First-principles data

Q: What does DFT (r2SCAN) give for RaAgO2 (P4/mmm)?
A: The luminous transmittance of a 10 nm thick film is 90 %, the hyperbolic bandwidth is 1.69 eV and the ⟨ε_2^inter⟩ (800–2500 nm) is 0.61.

Q: What does DFT (r2SCAN) give for TmAuGe (P6_3mc)?
A: The atomic volume is 20.1 Å^3/atom.

Task: estimate the DFT (r2SCAN) result for Hf3Ti2As3 (P63/mcm).
Answer: spectral reflectance R(λ) at 450 nm 46 %, spectral reflectance R(λ) at 550 nm 53 %, spectral reflectance R(λ) at 633 nm 51 % and spectral reflectance R(λ) at 650 nm 52 %

Task: estimate the r2SCAN+U result for V2OF5 (P1).
Answer: calculated E_g 1.44 eV

Q: What does r2SCAN+rVV10 give for Cs2CuAuBr2Cl4 (I4/mmm)?
A: The bromine 4p occupation number per atom is 5.6, the Br 4p-band center vs. VBM (occupied states) is -2.18 eV, the chlorine 3p occupation number per atom is 5.5 and the Cl 3p-band center vs. VBM (occupied states) is -2.96 eV.

Q: What does DFT (r2SCAN) give for MgTiCo4 (F-43m)?
A: The DOS at E_F is 1.14 per eV per atom.

Q: What does DFT (r2SCAN) give for Y3RhIr2Zn3 (P-62m)?
A: The ρλ along the worst axis is 21.0 ×10⁻¹⁶ Ω m².

Q: What does DFT (r2SCAN) give for Ho3FeB7 (Cmcm)?
A: The ω_p is 1.94 eV, the square root of the mean-square Fermi velocity is 2.92 ×10⁵ m/s, the ρ·λ is 41.0 ×10⁻¹⁶ Ω m², the ω_p,min is 1.71 eV, the Drude plasma energy (maximum over directions) is 2.27 eV and the resistivity–mean free path product along the best axis is 29.3 ×10⁻¹⁶ Ω m².